DFT results

- C15 ZrZn2 (Fd-3m): HSE06+D3 magnetic moment 0.4 μB/atom [experimental value: saturation moment per atom = 0.0567 μB (cubic Laves C15, extrapolated to zero temperature and zero field)]
- orthorhombic perovskite NaMnF3: revPBE+D3 (remark: in its own antiferromagnetic order) magnetic moment 0.0 μB/atom